At the PET-OMat-S (machine-learned potential) level, Sn substituting for Ga in Na3GaI4 (I4/mmm) (1 in 4) shows a ΔE_sub of 0.97 eV.
According to r²SCAN+rVV10, Pt(Rh) in KRhTe2 (R-3m, No. 166) (1 out of 7) has a ΔE_sub of 0.77 eV.
At the BLYP level, S(P) in SrRhPF (P4/nmm, No. 129) (1 out of 8) (remark: doubtful: it includes the strain energy of another functional's geometry) shows a ΔE_sub of -0.10 eV.
At the vdW-DF-C09 level, In(Hg) (site 1 of 3) in Cd2Hg5Te7 (I-4m2, No. 119) (1 out of 10) (remark: doubtful: it includes the strain energy of another functional's geometry) shows a ΔE_sub of 0.03 eV.